Within r2SCAN+rVV10, the reaction Mo(PhEt)2 → Mo(PhEt)* + PhEt (Mo(PhEt)2 = bis(ethylbenzene)molybdenum) on amorphous Al2O3 with 7.2 F per nm² (2.22 nm² cell) (remark: not checked against measurements; a structure isn't fully relaxed; one patch of a glass that a learned potential made; the slab has a lower form) is found to have a final-state energy with products adsorbed, relative to reactants at infinite separation of 1.01 eV, an overall reaction energy, separated reactants to separated products of 1.68 eV and an E_des of the gaseous product of 0.67 eV. The reaction Mo(NMe2)2(NMe2·H)* + H2 → MoH(NMe2)(NMe2·H)* + HNMe2 on amorphous Ta2O5 with 4.7 OH per nm², carrying the product of O-H* + Mo(NMe2)4 → O-Mo(NMe2)3* + HNMe2 (with further changes of bonds) (1.27 nm² cell, gas at 10 Pa) was studied in transition-state theory on rev-vdW-DF2//r2SCAN+rVV10 (remark: not checked against measurements; one patch of a glass that a learned potential made; the precursor's own reaction is doubtful; the slab has a lower form), where its Arrhenius Ea of the reaction from the adsorbed state at 250 °C equals 0.97 eV, its log10 of the surface reaction rate constant relative to the adsorbed state, k in s⁻¹, T = 250 °C equals 1.8, its log10(k_rev/s⁻¹) at 250 °C equals 7.0, its Arrhenius desorption energy E_des of the gaseous product, T = 250 °C equals 0.53 eV, its 250 °C desorption rate constant of the gaseous product, as log10(k/s⁻¹) equals 12.4 and its log10 γ (γ = reaction probability per collision) at 250 °C equals -11.2. H2 adsorbed on a full inhibitor layer of butyl(dimethylamino)dimethylsilane (bound by SiMe2(nBu)(NMe2) → SiC8H20N* + ½ H2; 1.3 per nm²) on bare Cu(111) (1.48 nm² cell, gas at 10 Pa) was studied in transition-state theory on rev-vdW-DF2//r2SCAN+rVV10 (remark: r2SCAN+rVV10 missed its lab check on layers' densities and losses), where its lg θeq for molecular adsorption at 250 °C, with no reactions considered equals -7.5. The reaction [C4H9S]* + MoO2Cl2 → Cl* + [C4H9S]MoO2Cl at a full inhibitor layer of butanethiol (bound by BuSH + OH* → C4H9S* + H2O; 5.8 per nm²), less one molecule per cell, on hydroxylated hexagonal La2O3(0001) (10.0 OH/nm²) (surface cell area 1.20 nm², p = 10 Pa) was studied in transition-state theory on optB88-vdW//r2SCAN+rVV10 (remark: not checked against measurements; from a constrained structure, not a true saddle; other bonds change too; the products lie above the transition state; the slab has a lower form; the surface has many forms, and lower ones may exist; with estimated vibrations), where its Arrhenius Ea of the reaction from the adsorbed state at 400 °C equals 0.15 eV, its log10 of the surface reaction rate constant relative to the adsorbed state, k in s⁻¹, T = 400 °C equals 10.1 and its log10 γ (γ = reaction probability per collision) at 400 °C equals -2.1. The reaction MoO2Cl2 → MoO2Cl(H)* + Cl* (addition of the surface's O-H to its oxo ligand, with what it took from the surface in brackets, in which further bonds part too) on aminated monoclinic HfO2(001), with 3.8 bridging NH2 and 3.8 bridging OH per nm² (1.06 nm² cell) was studied in optB88-vdW//r2SCAN+rVV10 (remark: not checked against measurements; other bonds change too; the slab has a lower form), where its final-state energy with products adsorbed, relative to reactants at infinite separation equals -1.56 eV. Within transition-state theory on optB88-vdW//r2SCAN+rVV10, the reaction Zr(NMe2)4 → Zr(NMe2)3* + NMe2* (Zr(NMe2)4 = tetrakis(dimethylamido)zirconium) at a full inhibitor layer of butanethiol (bound by BuSH + OH* → C4H9S* + H2O; 3.0 per nm²), less one molecule per cell, on hydroxylated monoclinic ZrO2(-111) facet bearing 4.5 bridging OH groups per square nanometer (surface cell area 1.33 nm², p = 10 Pa) (remark: not checked against measurements; a lower path may exist; from a constrained structure, not a true saddle; the rate leaves out the wait in a deeper state, so may be far too fast; the top may be a constrained point on the way into the layer; the top of the way in, as none of the reaction's own was located; with estimated vibrations) is found to have a log10 of the surface reaction rate constant relative to the adsorbed state, k in s⁻¹, T = 250 °C of 7.0. Within transition-state theory on optB88-vdW//r2SCAN+rVV10, the reaction C4H9S* + H2 → BuSH + H* at a full inhibitor layer of butanethiol (bound by BuSH + OH* → C4H9S* + H2O; 3.8 per nm²) on disordered RuO2/Ru(0001) with 3.8 OH nm⁻², a stand-in for ruthenium's native oxide (surface cell area 1.57 nm², p = 10 Pa) (remark: r2SCAN+rVV10 missed its lab check on layers' densities and losses; a structure isn't fully relaxed; its electronic state is in doubt; one patch of a glass that a learned potential made) is found to have an Arrhenius Ea of the reaction from the adsorbed state at 250 °C of 1.05 eV, a log10 of the surface reaction rate constant relative to the adsorbed state, k in s⁻¹, T = 250 °C of 3.2 and a log10 γ (γ = reaction probability per collision) at 250 °C of -15.2. Within transition-state theory on optB88-vdW//r2SCAN+rVV10, the reaction [C3H9O3Si]* + Ru(tmm)(CO)3 → [C3H9O3Si]Ru(tmm)(CO)2* + CO (Ru(tmm)(CO)3 = tricarbonyl(trimethylenemethane)ruthenium) at a full inhibitor layer of trimethoxy(propyl)silane (bound by Si(nPr)(OMe)3 → SiC6H15O3* + ½ H2; 1.4 per nm²) on bare Co(0001) (1.47 nm² cell, gas at 10 Pa) (remark: not checked against measurements; an upper limit; from a constrained structure, not a true saddle; the final products' energy is unknown; the true top may be higher; with estimated vibrations) is found to have a base-10 logarithm of the per-site net rate in s⁻¹ at 150 °C, assuming no competing reactions of -21.0, a base-10 logarithm of the per-site net rate in s⁻¹ at 250 °C, assuming no competing reactions of -17.2 and a base-10 logarithm of the per-site net rate in s⁻¹ at 350 °C, assuming no competing reactions of -14.6.